When a surface Co atom (bonded to 9 Co, and to In of the adsorbate; level with the adsorbate-free surface's top heavy atom; one of 2 alike) beside the adsorbed product of the step InMe3 → InMe2* + Me* on adsorbate-free Co (0001) facet (surface coverage 1.19 nm⁻²) is calculated with RPBE ΔSCF on r2SCAN+rVV10 geometries (remark: its lab check passed, but had no case like this; the product may have lower forms; about the mean of a spin-split line), the Co 2p3/2 BE shift from the substrate signal is -0.11 eV.